As6Ga5GeIn2P2 (space group Amm2, orthorhombic), far pair / PET-MAD-S 1.6 (machine-learned potential) / pair interaction energy (negative = attractive): 0.243 eV
Ga19N9P12Pb2 (space group Cm, monoclinic), middle pair / PBEsol (remark: doubtful: the cells may differ in a second way, such as a distortion that only some of them made, so their differences needn't come from the stated change) / pair interaction energy (negative = attractive): -0.348 eV
Ni7SiAl8 (space group Fd-3m), far pair / PET-OMAD-S (machine-learned potential) / pair interaction energy (negative = attractive): 0.290 eV
Pd-Pt-Al compound Pd9PtAl4 (space group P1, triclinic), close pair / PBEsol (remark: doubtful: the reference from which the result counts may be unsound) / pair interaction energy (negative = attractive): 0.155 eV